Q: What does r²SCAN give for the S-decorated V_O near the interface of SiO2 on Si0.75Ge0.25(001) strained to match Si (0.3 Å into the Si0.75Ge0.25 from interface 1) (remark: one site in one model; shallow levels aren't counted)?
A: The defect charge q stable over the whole Si0.75Ge0.25 bandgap is 0.00 e.